Calculated properties

When Ba2 Co1 F6 in Cmce, orthorhombic is calculated with r²SCAN+U, the rms displacement at 298 K (Ba, a) is 0.094 Å, the rms displacement at 298 K (Ba, b) is 0.098 Å, the rms displacement at 298 K (Ba, c) is 0.089 Å, the rms displacement at 298 K (Co, a) is 0.094 Å, the rms displacement at 298 K (Co, b) is 0.085 Å and the rms displacement at 298 K (Co, c) is 0.090 Å.
When Ba1 Co1 O8 V2 in P-3, trigonal is calculated with r²SCAN+U, the rms displacement at 298 K (Ba, c) is 0.087 Å, the rms displacement at 298 K (Ba, perpendicular to c) is 0.112 Å, the rms displacement at 298 K (Co, c) is 0.078 Å, the rms displacement at 298 K (Co, perpendicular to c) is 0.067 Å, the rms displacement at 298 K (V, c) is 0.081 Å and the rms displacement at 298 K (V, perpendicular to c) is 0.074 Å.
When B1 Ba1 Bi1 O4 in Pnma, orthorhombic is calculated with r²SCAN, the rms displacement at 298 K (B, a) is 0.106 Å, the rms displacement at 298 K (B, b) is 0.075 Å, the rms displacement at 298 K (B, c) is 0.095 Å, the rms displacement at 298 K (O, a) is 0.127 Å, the rms displacement at 298 K (O, b) is 0.093 Å and the rms displacement at 298 K (O, c) is 0.101 Å.
When K2ZnSi2O6 in C2221 is calculated with r²SCAN, the rms displacement at 298 K (K, a) is 0.133 Å, the rms displacement at 298 K (K, b) is 0.146 Å, the rms displacement at 298 K (K, c) is 0.136 Å, the rms displacement at 298 K (Zn, a) is 0.098 Å, the rms displacement at 298 K (Zn, b) is 0.082 Å and the rms displacement at 298 K (Zn, c) is 0.088 Å.
We ran r²SCAN on Au2InGa2 in P63/mmc and found that its rms displacement at 298 K (Au, c) is 0.091 Å, its rms displacement at 298 K (Au, perpendicular to c) is 0.111 Å, its rms displacement at 298 K (In, c) is 0.117 Å, its rms displacement at 298 K (In, perpendicular to c) is 0.106 Å, its rms displacement at 298 K (Ga, c) is 0.101 Å and its rms displacement at 298 K (Ga, perpendicular to c) is 0.111 Å.
When Li2SnS3 in C2/c is calculated with r²SCAN, the rms displacement at 298 K (S, a) is 0.097 Å, the rms displacement at 298 K (S, b) is 0.097 Å and the rms displacement at 298 K (S, c) is 0.099 Å.
We ran r²SCAN on F6 Rh1 Zn1 in P-31c, trigonal and found that its rms displacement at 298 K (Zn, c) is 0.097 Å, its rms displacement at 298 K (Zn, perpendicular to c) is 0.105 Å, its rms displacement at 298 K (Rh, c) is 0.080 Å, its rms displacement at 298 K (Rh, perpendicular to c) is 0.087 Å, its rms displacement at 298 K (F, c) is 0.120 Å and its rms displacement at 298 K (F, perpendicular to c) is 0.117 Å.
We ran r²SCAN+U on Co1 Mn2 O9 Sr4 in P1, triclinic and found that its rms displacement at 298 K (Sr, a) is 0.083 Å, its rms displacement at 298 K (Sr, b) is 0.078 Å, its rms displacement at 298 K (Sr, c) is 0.078 Å, its rms displacement at 298 K (Co, a) is 0.062 Å, its rms displacement at 298 K (Co, b) is 0.117 Å and its rms displacement at 298 K (Co, c) is 0.126 Å.
When F4 Fr1 La1 in Pnma, orthorhombic is calculated with r²SCAN, the rms displacement at 298 K (F, a) is 0.122 Å, the rms displacement at 298 K (F, b) is 0.116 Å and the rms displacement at 298 K (F, c) is 0.120 Å.
When Fe1 Mn1 Si1 in P-62m, hexagonal is calculated with r²SCAN, the rms displacement at 298 K (Mn, c) is 0.071 Å, the rms displacement at 298 K (Mn, perpendicular to c) is 0.078 Å, the rms displacement at 298 K (Fe, c) is 0.073 Å, the rms displacement at 298 K (Fe, perpendicular to c) is 0.062 Å, the rms displacement at 298 K (Si, c) is 0.081 Å and the rms displacement at 298 K (Si, perpendicular to c) is 0.066 Å.
When Ca2SiS4 in Pnma is calculated with r²SCAN, the rms displacement at 298 K (S, a) is 0.114 Å, the rms displacement at 298 K (S, b) is 0.111 Å and the rms displacement at 298 K (S, c) is 0.101 Å.
We ran r²SCAN+U on Ag1 F3 Ni1 in Pnma, orthorhombic and found that its rms displacement at 298 K (Ag, a) is 0.126 Å, its rms displacement at 298 K (Ag, b) is 0.120 Å, its rms displacement at 298 K (Ag, c) is 0.116 Å, its rms displacement at 298 K (Ni, a) is 0.079 Å, its rms displacement at 298 K (Ni, b) is 0.079 Å and its rms displacement at 298 K (Ni, c) is 0.078 Å.